DFT results

| Formula | Space group | System | Functional | Remark | Result |
|---|---|---|---|---|---|
| rhombohedral Sc4RuCu2Ga intermetallic | R-3m, No. 166 | (10-10) face, 5.3 Å slab | HSE06 | - | calculated E_g 0.00 eV |
| cubic ZrTiMoPd intermetallic | F-43m, No. 216 | (110) face, 6.8 Å slab | r2SCAN | - | mean NN distance 2.722 Å; extent of the slab's atomic coordinates along the surface normal 4.659 Å; shortest interatomic distance 2.696 Å |
| monoclinic TiZr2TaSe8 (titanium zirconium tantalum selenide) | C2/m, No. 12 | Vac_Se^× (site 4 of 4), 24-atom supercell | rVV10 | - | D(E) averaged from about 0.4 eV below to about 0.4 eV above E_F 0.588 states/eV per atom |
| Sr2NiZn2P3 | P63/mmc | Au substituting for Zn, 1 in 12 | r2SCAN | - | D(E) averaged from about 0.4 eV below to about 0.4 eV above E_F 0.359 states/eV per atom |
| monoclinic Al4In3As4Sb3 | Cm, No. 8 | Mg_Al (site 4 of 4), 1 of 12 replaced | TM | doubtful: it includes the strain energy of another functional's geometry | substitution energy E_sub 0.07 eV |
| rhombohedral Rh3Cu intermetallic | R-3m, No. 166 | (11-20) face, 5.3 Å slab | r2SCAN | - | surface energy γ 2.55 J m-2 |
| hexagonal Na2AuSn3 intermetallic | P6_3/mmc, No. 194 | In_Na (6-fold site), 1 of 8 replaced | r2SCAN | - | unit-cell parameter a 9.752 Å; unit cell dimension c 7.517 Å; ⟨d_NN⟩ (dopant site, 6-fold coordination) 3.256 Å; ΔV_atom/V_atom 0.995 % |
| rhombohedral ScInSe2 (scandium indium selenide) | R-3m, No. 166 | - | MACE-MPA-0 (machine-learned potential) | - | volume per atom 25.9 A^3/atom |
| tetragonal FeNi6Zn intermetallic | P4/mmm, No. 123 | - | PBEsol | - | unit-cell parameter a 3.508 Å; unit cell dimension c 6.969 Å |
| tetragonal Mg2Pd3Zn intermetallic | P4/mmm, No. 123 | - | PET-OMat-S (machine-learned potential) | - | lowest optical phonon frequency at Γ (imaginary shown as negative) 80.52 cm⁻¹ |
| orthorhombic RuCo2Ni3Al6 intermetallic | Pmm2, No. 25 | - | TM | - | net spin moment 0.10 Bohr magnetons per atom |
| (010) monoclinic Ba2SbSnP surface | P2_1/m, No. 11 | 4.6 Å slab | r2SCAN | - | IP 3.72 eV |
| monoclinic Fe2La2P2N | C2/m, No. 12 | - | PBEsol | without LO-TO splitting | highest Γ-point phonon frequency 745 cm⁻¹ |
| (110) zircon-type VTmO4 surface | - | 7.5 Å slab | PBEsol | - | mean NN distance 1.795 Å; extent of the slab's atomic coordinates along the surface normal 6.934 Å; shortest interatomic distance 1.695 Å |
| trigonal Nb3Ta5C2N2 | P3m1, No. 156 | Vac_Nb^× (site 2 of 3), 48-atom supercell | PBEsol+DMFT | - | maximum dynamically screened moment of a d shell in the paramagnetic state 0.064 μB; largest instantaneous d-shell moment m_inst 1.683 μB |
| CoPt5 | - | (110) film, about 8 Å thick ({100} on the underlying cubic axes) | r2SCAN | - | D(E) averaged from about 0.2 eV below to about 0.2 eV above E_F 1.044 states/eV per atom; spin polarization ratio near the Fermi energy -14.46 %; max. atomic spin moment m_s 2.285 μB |